Simulation summary

At the PBEsol ΔSCF on r2SCAN+rVV10 geometries level, a C atom (in C11H20O2; bonded to O and 2 C, and to C of the surface) of reacted 2,2,6,6-tetramethyl-3,5-heptanedione (enol) (turned into C12H23O2 (with CH3 from the slab, on Si)) on amorphous SiO2 terminated with 2.1 OSiMe3 and 2.1 OH per nm² (θ = 0.69 nm⁻²) (remark: not checked against measurements; one small patch, and a learned potential made the glass; the surface is metastable, as it has a lower form; other products may be lower) shows a core-level C 1s binding-energy shift (relative to C bonded to O and 2 C in gaseous Hthd, 1.25, 1.43 and 1.53 Å from its heavy neighbours) of -1.17 eV.